Task: estimate the r2SCAN on HSE06 geometries result for a pair made of a substitutional nitrogen impurity at the carbon site and a carbon-on-silicon antisite defect in beta-CSi (3C polytype, charge 0, spin 1/2, about C3v symmetry, nucleus: C with 4 Si at 1.88 to 1.89 Å, 5.12 Å from the atom with the most spin) (remark: in a test radical the isotropic part was over 25% off the all-electron value).
Answer: isotropic ¹³C hyperfine coupling constant 10.6 MHz and dipolar ¹³C hyperfine coupling constant T (A∥ = a$_{iso}$ + 2T) 0.11 MHz

Task: estimate the PBEsol on HSE06 geometries result for a pair made of a carbon interstitial and substitutional magnesium in diamond (C) (charge -1, spin 1/2, about Cs symmetry, nucleus: C with 4 C at 1.41 to 1.60 Å and 1 Mg at 2.31 Å, 1.41 Å from the atom with the most spin).
Answer: isotropic ¹³C hyperfine coupling constant -19.4 MHz, dipolar ¹³C hyperfine coupling constant T (A∥ = a$_{iso}$ + 2T) -1.36 MHz and integrated spin magnetization in the atom's Voronoi volume 0.006 electrons